| crystal | space group | case | method | remark | magnetic moment [μB per atom] | experiment |
|---|---|---|---|---|---|---|
| rutile VO₂ | - | - | WC | - | 0.33 | - |
| Ta2CrFe | P4/mmm | - | GGA-PBEsol | - | 0.05 | - |
| NiVSb | #216 | at 2.5 GPa | PBEsol+SOC | - | 0.66 | - |
| L12 Pd₃Fe | #221 | +4.5% biaxial strain in the (110) plane, other dimensions held | r²SCAN | - | 1.11 | unstrained Pd3Fe (Cu3Au type, Pm-3m): saturation moment per atom 1.1 μB (atomically ordered, low temperature) |
| TiLaO | #129 | - | GGA-PBEsol | - | 0.29 | - |
| Gadox (Gd₂O₂S) | - | - | PBEsol+SOC | - | 2.78 | - |
| ordered Zr₀.₅Ti₀.₅Mn₂ | #216 | - | DFT-LDA | - | 0.00 | - |
| Pb₂RuBaO₆ | #148 | on the lattice of CaRuPb2O6 | HISS | - | 0.20 | - |
| Ni₁₀PtFe | #12 | - | optB86b-vdW | - | 0.77 | - |
| TiVGe | P-62m | - | GGA-PBEsol | - | 0.19 | - |
| χ-Co₃W | - | - | r2SCAN+rVV10 | - | 0.41 | - |
| cubic GaNiMn₂ | - | - | r2SCAN+rVV10 | - | 2.18 | - |
| Cu3Au-type InNi₃ | - | +2% uniaxial strain along [110], other dimensions held | r2SCAN-L | - | 0.20 | - |
| NiMn | #51 | on the lattice of MnPt | AM05 | - | 0.00 | - |
| Fe4Ga3 | I4/mmm | on the lattice of Fe4Al3 | BLYP | - | 1.21 | - |
| NiPt₇ | #225 | - | PBEsol+SOC | doubtful | 0.17 | - |
| Fe₂ErSi₂ | #139 | +2% biaxial strain in the (001) plane, other dimensions held | HSE | - | 0.99 | - |
| Pd₈Co | #139 | - | DFT-LDA | - | 0.50 | - |
| WCo4Al3 | I4/mmm | on the lattice of WRu4Al3 | PBEsol+SOC | - | 0.38 | - |
| PbMn₃ | #99 | - | r²SCAN | - | 0.00 | - |
| BiMnSbO₆ | #149 | - | r²SCAN | - | 0.55 | - |
| AlInMn | #131 | - | PBEsol+SOC | not the ground state | 0.53 | - |
| Co₅Ge | #38 | - | GGA-PBEsol | doubtful: it relaxed to a cell whose proportions differ from the given one's by over 8% | 1.10 | - |
| Cu2NiSiO4 | P2/m | - | r2SCAN+SOC | - | 0.25 | - |
| Fe₃Si | #225 | -3.6% uniaxial strain along [110] | rMS-RPBEl | - | 1.32 | unstrained Fe3Si (D0_3, Fm-3m): saturation moment per atom 1.15 μB (polycrystal, 300 K, MPMS magnetometry) |
| AuCuBa₂O₄ | #123 | -3% biaxial strain in the (100) plane | r²SCAN | - | 0.06 | - |
| Ni₅Si | #65 | - | MS-PBEl | - | 0.32 | - |
| TiMnCu₂S₂Se₂ | #42 | - | GGA-PBEsol | not the ground state | 0.62 | - |
| ZnCoPtZr | #119 | - | optB88-vdW | - | 0.25 | - |
| ZnIrBa₂O₆ | #225 | +2% biaxial strain in the (001) plane | HSE | not the ground state | 0.30 | - |
| Fe₃VZr₂ | #166 | - | PBEsol+SOC | doubtful: the result may owe much to the strain of another method's geometry | 0.53 | - |
| Sn₂ZnMnO₆ | #146 | - | r2SCAN+rVV10 | - | 0.50 | - |